Compound & Case & Theory & Remark & AIM atomic charge of the reacting O at the TS geometry [e] & AIM atomic charge of the reacting Si at the TS geometry [e] \\
\hline
α-quartz SiO2(0001) with 9.7 geminal silanols per nm² & etch step (*O)2SiF2 + Cl2(g) → (*O)SiClF2 + *OCl (Cl2 breaking the Si-O back bond), 1.44 nm² cell & r2SCAN+rVV10 & charges from the smooth valence density & -1.13 & 3.19 \\